Computed values

1. PdBa2S3 (space group Immm): HSE theoretical least direct gap 0.66 eV, theoretical band gap with spin-orbit coupling 0.41 eV, theoretical least direct gap with spin-orbit coupling 0.66 eV